Simulation summary

Compound  Symmetry  System  measured  Theory  Remark  Surface energy [J/m²]
CoCu5  P2/m  (001) face, 18.5 Å film  -  MACE-MPA-0 (machine-learned potential)  -  1.26
CSi2N4  P21/m  (010) surface, 6.9 Å film  -  non-SCC DFTB (tight binding)  doubtful: the cell isn't fully relaxed  0.80
rutile SnO2  P4_2/mnm  (100) face, 11.9 Å film  -  PBE  doubtful: it includes the strain energy of another functional's geometry  1.03
fcc Ag  -  (001) face, 6.1 Å film  Ag (Fm-3m): mean surface energy = 1.14 J/m²  SevenNet-0 (machine-learned potential)  -  0.85
hcp Pd  P6_3/mmc  (0001) face, 11.4 Å film  Pd (fcc, Fm-3m): mean surface energy = 2.1 J/m²  PW91  -  1.36
CaF2-type CoSi2  -  (111) face, 18.4 Å film  -  LDA  doubtful: it includes the strain energy of another functional's geometry  1.83
B3SbAs2  Imm2  (010) face, 5.2 Å film  -  PET-OMat-S (machine-learned potential)  -  1.47
MgZnSSe  P3m1  (11-20) face, 12.1 Å film  -  MACE-MPA-0 (machine-learned potential)  -  0.30
Ni2AuAg  C2/m  (010) face, 5.5 Å film  -  PET-OMat-S (machine-learned potential)  -  1.24
AuBe  P213  (001) surface, 9.3 Å film  -  PBEsol  -  1.33
rocksalt SnSe  -  (110) face, 4.2 Å film  -  PBEsol  -  0.24
beta-Ge3N4  P6_3/m  (0001) face, 7.7 Å film  -  r²SCAN  doubtful: it includes the strain energy of another functional's geometry  2.28
WZ AlAs  -  (10-10) face, 3.4 Å film  -  LDA  -  0.68
ZrSiC2  R3m  (11-20) face, 6.6 Å film  -  PBE+rVV10L  doubtful: it includes the strain energy of another functional's geometry  1.55
Al3P2As  P3m1  (11-20) face, 7.8 Å film  -  PBEsol  -  0.90
orthorhombic TiNiSi  Pnma  (001) surface, 10.5 Å film  -  SevenNet-0 (machine-learned potential)  -  2.04